TiHfGe2Si2 in C2, uniaxially strained by +0.8% along [001]
functional: DFT (r2SCAN)
volume: 16.0 Å³ per atom